Computed values

gas-phase dissociation Se(SiMe3)Cl → Se(SiMe3) + Cl by CCSD(T)//ωB97X-D3(BJ) (remark: not checked against measurements) -> bond strength (BDE, 0 K) 2.59 eV
gas-phase ion-pair formation e⁻ + HNMe2 → CH2NHMe⁺ + H⁻ + e⁻, parent molecule: dimethylamine by CCSD(T)//ωB97X-D3(BJ) (remark: not checked against measurements) -> thermodynamic threshold energy at 0 K 8.97 eV
a-InGaZnO<sub>4</sub> (cooling rate 3 K/ps), O atom (bonded to 1 In and 3 Zn; 2.88 Å from the defect) at interstitial H (charge -1; as a hydroxyl; nearest metals Zn at 2.2 Å, In at 2.6 Å, Ga at 2.6 Å, In at 2.7 Å and In at 2.8 Å) by HSE06 on r2SCAN geometries (remark: such values missed their lab check; a learned potential made the glass; metals trap two of the electrons, and in HSE06 such forms are almost never as stable as charge +1; includes a lasting rearrangement of the glass) -> ¹⁷O NMR quadrupolar coupling parameter C_Q 1.71 MHz
associated pair of B-on-Ga and Sc-on-Ga defects in wurtzite GaN, located at the 180° domain wall with wall plane (10-10), IDB* zigzag boundary, defect charge q = 0, at (0.333, 0.667, 0) and (-0.667, -0.333, 0) in units of the non-polar parent's lattice vectors, sheet density of one defect per 99 Å², wall translated with a flat profile by HSE06 on r2SCAN+rVV10 geometries (remark: not checked against measurements) -> overall energy barrier for the domain wall to pass the defect, easier direction 3.695 eV, largest overall uphill energy for the domain wall to get past the defect, harder of the two directions 3.695 eV, intrinsic domain-wall motion barrier (no defect) for the same wall area 3.425 eV